Calculated properties

[r2SCAN+rVV10] free-standing (010) slab of antipolar orthorhombic (Pbca) Hf₀.₅Zr₀.₅O₂ with 6 cation layers, indices in the a, b, c = 10.0, 5.2, 5.1 Å setting, Hf/Zr alternating plane by plane, after adsorption of 2 H₂O per side per 51 Å² cell (remark: not checked against measurements; sensitive to the arrangement of H): ⟨dM–O⟩ for μ_2-O at the lower-E_vac surface = 1.99 Å, average Bader charge QB of oxygen with 2 neighbouring cations at the face where the vacuum level is lower = -1.28 e, ⟨dM–O⟩ for μ_3-O at the lower-E_vac surface = 2.11 Å, average Bader charge QB of oxygen with 3 neighbouring cations at the face where the vacuum level is lower = -1.34 e, mean d(cation–OH) for OH bonded to 2 cations on the face with lower E_vac = 2.18 Å, ⟨q_Bader⟩ for OH coordinated by 2 cations on the lower-E_vac surface = -0.68 e